First-principles data

| Crystal | Space group | Functional | Result |
|---|---|---|---|
| monoclinic Mg₃Lu₂ScN₃O₃ | C2/m, no. 12 | HISS | hole eff. mass (directional harmonic avg.) 0.350 m₀; G_H 142.8 GPa; VRH-averaged elastic modulus E 340.4 GPa; ω_max(Γ) of the simulation cell 670.2 1/cm; mixing energy relative to MgScNO and MgLuNO in the P4/mmm structure 9.940 meV/atom; ν_H 0.192 |
| B4CO4 | I-4 | DFT-HSE06 | volume 6.6 Å3/atom |